DFT results

Task: estimate the r2SCAN meta-GGA result for the dilute limit of Ge doping in Ti<sub>2</sub>TaC<sub>2</sub> (space group C2/c).
Answer: E<sub>sol</sub>(Ge) 1.93 eV, ΔH<sub>sol</sub>(Ge) at saturation 3.72 eV and misfit volume of Ge 12.5 Å³

Q: What does r2SCAN meta-GGA give for the dilute limit of Cu doping in Ta<sub>4</sub>SiC<sub>2</sub> (space group Cmcm)?
A: The E<sub>sol</sub>(Cu) is 0.06 eV, the ΔH<sub>sol</sub>(Cu) at saturation is 0.25 eV, the misfit volume of Cu is -0.5 Å³ and the excess of the dissolution enthalpy at saturation over its element-referenced value is 0.19 eV.

Task: estimate the r2SCAN meta-GGA result for ScTi<sub>4</sub>N<sub>5</sub> (space group I4/m).
Answer: net spin moment 0.00 Bohr magnetons per atom

Q: What does r2SCAN meta-GGA give for HfTa2GeC2 (space group P63/mmc)?
A: The net spin moment is 0.00 Bohr magnetons per atom.

Q: What does r2SCAN meta-GGA give for Sc4Mg3Cu (space group Im-3m)?
A: The net spin moment is 0.00 Bohr magnetons per atom.

Task: estimate the B3LYP result for Zn<sub>16</sub>CO<sub>15</sub> (space group Cm).
Answer: calculated energy gap 2.00 eV

Q: What does r2SCAN meta-GGA give for Mg<sub>3</sub>SeS<sub>2</sub> (space group P-3m1)?
A: The hydrogenic donor ionization energy E<sub>D</sub> is 24.1 meV, the donor Bohr radius is 19.0 Å and the static dielectric constant for point-charge screening is 15.5.

Task: estimate the r2SCAN meta-GGA result for ZrTa<sub>2</sub>N (space group P4/nmm).
Answer: V/N 15.4 Å^3/atom

Task: estimate the r2SCAN meta-GGA result for Mn<sub>4</sub>Co<sub>3</sub>(14-50) surface (space group R-3) (remark: on (14−50), next to Mn).
Answer: DFT-r2SCAN reaction barrier for H<sub>2</sub>O dissociation starting from the free molecule and clean surface 0.13 eV, r²SCAN barrier height ΔE‡ for dissociating adsorbed H<sub>2</sub>O 0.64 eV and DFT-r2SCAN transition-state energy for bond cleavage in H<sub>2</sub>O 0.13 eV

Task: estimate the r2SCAN meta-GGA result for stannite CuZn<sub>2</sub>GaSe<sub>4</sub>.
Answer: ε<sub>∞</sub> (r2SCAN) 7.49

Q: What does r2SCAN meta-GGA give for In<sub>2</sub>HfO<sub>5</sub> (space group Pnma)?
A: The shear modulus G is 64 GPa and the Young's modulus of elasticity is 168 GPa.

Q: What does r2SCAN, against HSE06's band edges give for N on S's site in Cd2ZnS3 (space group Imm2)?
A: The donor level below the CBM is 2.10 eV, the acceptor level above the VBM is 0.62 eV and the deepest defect level measured from the nearest band edge is 0.62 eV.